Computed values

## B jump along Si(0)-Si(2+)-O in model A of the SiO2/Si(001) interface (entry 54, with Si-Si bond length 2.40 Å and Si-O-Si bond angle 148°)
r2SCAN (VASP, relaxed, arrangements: 3) results
formation energy (reference: atom in c-Si): 2.18 eV
energy after the jump minus energy before: -0.239 eV